Calculated properties

compound; space group; functional; result
TiPd3Si8; Pm-3m; DFT (r2SCAN); "density ρ 4.979 g/cc; mean nearest-neighbor separation 2.513 Å; unit cell dimension a 5.822 Å; mean Ti-site bond distance (CN = 8) 2.558 Å"
ordered HgS₀.₇₅Se₀.₂₅; I4/mmm; DFT (r2SCAN); "density ρ 9.367 g/cc; mean nearest-neighbor separation 2.743 Å; unit cell dimension a 5.599 Å; lattice constant c 11.05 Å; mean Hg-site bond distance (CN = 6) 2.788 Å"
YAu; P6₃/mmc; DFT (PBEsol); "density ρ 9.442 g/cc; mean nearest-neighbor separation 2.930 Å; unit cell dimension a 4.093 Å; lattice constant c 6.931 Å; mean Au-site bond distance (CN = 8) 3.064 Å"
GaAl6Sb7; R3m; DFT (r2SCAN); "density ρ 4.375 g/cc; mean nearest-neighbor separation 2.671 Å; unit cell dimension a 4.366 Å; lattice constant c 74.77 Å; mean Sb-site bond distance (CN = 4) 2.672 Å"
ordered YTe₀.₅Se₀.₅; P4mm; DFT (PBEsol); "density ρ 6.211 g/cc; mean nearest-neighbor separation 2.908 Å; unit cell dimension a 4.093 Å; lattice constant c 6.135 Å; mean Y-site bond distance (CN = 6) 2.988 Å"
Sc₂MoSi₅; I4mm; DFT (r2SCAN); "density ρ 4.451 g/cc; mean nearest-neighbor separation 2.766 Å; unit cell dimension a 5.625 Å; lattice constant c 7.694 Å; avg. 1NN shell distance (Si site) 2.795 Å"
AlSb₂O₄Br; P4/mmm; hybrid DFT (HSE06); "density ρ 5.965 g/cc; mean nearest-neighbor separation 2.271 Å; unit cell dimension a 3.580 Å; lattice constant c 9.000 Å; mean Al-site bond distance (CN = 8) 2.151 Å"
Sr3Al; P4/mmm; DFT (r2SCAN); "density ρ 2.786 g/cc; mean nearest-neighbor separation 3.587 Å; unit cell dimension a 4.043 Å; lattice constant c 10.56 Å; mean Al-site bond distance (CN = 8) 3.435 Å"
TiPtGe; P6₃/mmc; DFT (r2SCAN); "density ρ 11.37 g/cc; mean nearest-neighbor separation 2.613 Å; unit cell dimension a 4.332 Å; lattice constant c 5.673 Å; mean Pt-site bond distance (CN = 11) 2.766 Å"
LaCaSi₄; I-4m2; DFT (r2SCAN); "density ρ 3.759 g/cc; mean nearest-neighbor separation 2.572 Å; unit cell dimension a 4.385 Å; lattice constant c 13.39 Å; mean La-site bond distance (CN = 12) 3.240 Å"
K6OTe2; Fm-3m; DFT (r2SCAN); "density ρ 2.760 g/cc; mean nearest-neighbor separation 2.778 Å; unit cell dimension a 10.68 Å; avg. 1NN shell distance (K site) 2.492 Å"
PtTiGa; P6₃/mmc; DFT (r2SCAN); "density ρ 11.29 g/cc; mean nearest-neighbor separation 2.607 Å; unit cell dimension a 4.465 Å; lattice constant c 5.330 Å; mean Ti-site bond distance (CN = 3) 2.578 Å"